| compound | symmetry | theory | change of the gap with temperature near 300 K at a fixed lattice [meV/K] | electronic permittivity in PBEsol | static permittivity in PBEsol | mean energy of the polar phonons in PBEsol [meV] |
|---|---|---|---|---|---|---|
| trigonal ThH2Br2 | P-3m1, no. 164 | DFT-PBEsol | -0.917 | 5.4 | 10.1 | 38 |
| CaGa2SiO6 | C2 | DFT-PBEsol | -1.044 | 3.6 | 10.9 | 67 |